Computed values

[r2SCAN0] Sr26MnO27 (Fm-3m): volume = 16.7 Å^3/atom